Simulation summary

Formula	System	Theory	Remark	Intensity-weighted mean harmonic frequency [cm⁻¹]
SiO2(101) (α-cristobalite, 4.9 NH2/nm²)	band of the Si-N stretch of NH2 bonded to Si (mixed with the motion of the slab's own bonds; 7 modes per cell), 1.6 nm² surface cell	DFT-PBEsol	such values missed their lab check in r2SCAN+rVV10; one of several forms of this termination	848